First-principles data

Calculations on the neutral S vacancy (site 5 of 5) in trigonal Zn₈S₅SeTe₂ [P3m1] (64-atom cell) with hybrid DFT (HSE06) yield a computed largest energy gap near the Fermi level of 0.771 eV and a computed energy gap between occupied and unoccupied states of 0.771 eV.
Calculations on neutral antisite Ti on the Sc sublattice (site 1 of 2) in orthorhombic Sc₃TiN₄ [Cmmm] (32-atom cell) with r2SCAN+rVV10 yield an electronic DOS in a window of about ±0.4 eV centered on the Fermi energy of 0.213 states/eV per atom.
Calculations on the (0001) alpha-cobalt metal surface [P6₃/mmc] (17.9 Å film) with hybrid DFT (HSE06) (remark: doubtful: the cells may be in different spin or electronic states, so their differences needn't come from the stated change) yield a total magnetic moment per atom of 1.90 μB per atom.
With hybrid DFT (HSE06), we obtain for Rh substituting for Ga in Ga2S2Te [I41md] (1 in 16) a computed largest energy gap near the Fermi level of 1.766 eV and a computed energy gap between occupied and unoccupied states of 1.766 eV.
With r2SCAN+rVV10, we obtain for the neutral B vacancy in hexagonal SrCo₃B₂ [P6/mmm] (36-atom cell) an electronic DOS in a window of about ±0.4 eV centered on the Fermi energy of 0.481 states/eV per atom.
Calculations on vanadium at the Ti position in tetragonal TiNb₂Ga₄ [I4/mmm] (1 in 4) with hybrid DFT (HSE06) (remark: doubtful: the cell isn't fully relaxed) yield an electronic DOS in a window of about ±0.4 eV centered on the Fermi energy of 0.258 states/eV per atom, a spin polarization ratio near the Fermi energy of 4.85 %, a net magnetic moment of the simulation cell (spin only) of 1.238 μB and a max. atomic spin moment ms of 2.545 μB.
With MACE-MPA-0+D3(BJ) (machine-learned potential), we obtain for the (110) orthorhombic GaAl₂P₃ surface [C222₁] (5.2 Å film) a γ_surf of 1.22 J m⁻².
Calculations on the (10-10) surface of ScNiSn [P-62m] (12.3 Å film) with hybrid DFT (HSE06) yield a computed band-gap energy of 0.00 eV.
When TaPt (phase not stated) is measured, the band gap is 0 eV (a metal, no gap). With hybrid DFT (HSE06), we obtain for orthorhombic TaPt [Pmma] a computed band-gap energy of 0.00 eV.
With r2SCAN+rVV10, we obtain for the (11-20) rhombohedral Ta₃Ru₄Al surface [R-3m] (10.9 Å film) a computed band-gap energy of 0.00 eV.
Calculations on orthorhombic BaSrCu₃O₅ [Amm2] with DFT (r2SCAN) yield a crystal density of 5.825 g/cm3, an average nearest-neighbor distance ⟨dNN⟩ of 2.060 Å, an a of 3.664 Å, a lattice constant b of 3.963 Å, a lattice parameter c of 19.46 Å and a mean interatomic distance between strontium and its 8 nearest neighbouring atoms of 2.676 Å.
Calculations on Pt3Al [Pm-3m] with EAM (force field) yield a cell volume per atom of 15.0 Å3/atom.